* GeTe in R3m, cleavage on the (11-20) plane, polar rhombohedral structure, cut between atomic planes 2.09 Å apart, with Ge and Te outermost on both sides: r2SCAN density of broken bonds 15.0 per nm², longitudinal elastic stiffness along the plane's normal 92 GPa
* TiSi2 in Fddd, cleavage on the (001) plane, C54 structure, axes b < a < c, cut between atomic planes 2.13 Å apart, with Ti and Si outermost on both sides: r2SCAN density of broken bonds 30.5 per nm², longitudinal elastic stiffness along the plane's normal 440 GPa
* lithium fluoride in Fm-3m, brittle cleavage parallel to the (100) crystallographic plane, interlayer spacing 1.99 Å at the cut, mixed Li/F termination on both faces: r2SCAN density of broken bonds 25.1 per nm², longitudinal elastic stiffness along the plane's normal 146 GPa
* zirconium monocarbide in Fm-3m, brittle cleavage parallel to the (211) crystallographic plane, a cut that shares one atomic plane's atoms between the two sides, with C outermost on one side and Zr on the other: r2SCAN (remark: this cut was chosen for its relaxed work, and a flat one may break fewer bonds) density of broken bonds 29.4 per nm²
* ruthenium monosilicide in Pm-3m, brittle cleavage parallel to the (111) crystallographic plane, interlayer spacing 0.84 Å at the cut, Ru termination on one face and Si on the other: r2SCAN density of broken bonds 81.6 per nm², longitudinal elastic stiffness along the plane's normal 378 GPa
* titanium monocarbide in Fm-3m, brittle cleavage parallel to the (111) crystallographic plane, interlayer spacing 1.25 Å at the cut, C termination on one face and Ti on the other: r2SCAN density of broken bonds 37.0 per nm², longitudinal elastic stiffness along the plane's normal 515 GPa
* niobium(IV) carbide in Fm-3m, brittle cleavage parallel to the (110) crystallographic plane, interlayer spacing 1.58 Å at the cut, mixed Nb/C termination on both faces: r2SCAN density of broken bonds 28.2 per nm², longitudinal elastic stiffness along the plane's normal 583 GPa
* molybdenum in Im-3m, brittle cleavage parallel to the (211) crystallographic plane, bulk interplanar distance at the cut d = 1.29 Å: r2SCAN density of broken bonds 65.8 per nm², longitudinal elastic stiffness along the plane's normal 426 GPa
* TiN in Fm-3m, cleavage on the (110) plane, cut between atomic planes 1.50 Å apart, with Ti and N outermost on both sides: r2SCAN density of broken bonds 31.6 per nm², longitudinal elastic stiffness along the plane's normal 564 GPa
* zirconium mononitride in Fm-3m, brittle cleavage parallel to the (100) crystallographic plane, interlayer spacing 2.29 Å at the cut, mixed Zr/N termination on both faces: r2SCAN density of broken bonds 19.0 per nm², longitudinal elastic stiffness along the plane's normal 541 GPa
* scandium trialuminide in Pm-3m, brittle cleavage parallel to the (100) crystallographic plane, L12 structure, cut between atomic planes 2.04 Å apart, with Al and Sc outermost on one side and Al on the other: r2SCAN density of broken bonds 48.0 per nm², longitudinal elastic stiffness along the plane's normal 206 GPa
* copper in Fm-3m, brittle cleavage parallel to the (211) crystallographic plane, bulk interplanar distance at the cut d = 0.73 Å: r2SCAN density of broken bonds 63.9 per nm², longitudinal elastic stiffness along the plane's normal 264 GPa